Simulation summary

[HSE06] wurtzite AlN (space group P63mc), Si on Al's site next to Y on Al's site, charge 0, spin 1/2, about C1 symmetry, nucleus: Al with 4 N at 1.88 to 1.90 Å, 5.28 Å from the atom with the most spin (remark: the isotropic part lacks core polarization): principal ²⁷Al hyperfine value (smallest in size) = 24.9 MHz, principal ²⁷Al hyperfine value (middle in size) = 24.9 MHz, principal ²⁷Al hyperfine value (largest in size) = 27.9 MHz
[HSE06] α-Al2O3, germanium-oxygen pair (Ge(Al)–O(i)), charge 0, spin 1/2, about C1 symmetry, nucleus: Al with 6 O at 1.82 to 2.13 Å, 1.85 Å from the atom with the most spin (remark: this charge is never the stable one; the isotropic part lacks core polarization): principal ²⁷Al hyperfine value (smallest in size) = -12.4 MHz, principal ²⁷Al hyperfine value (middle in size) = -14.6 MHz, principal ²⁷Al hyperfine value (largest in size) = -15.1 MHz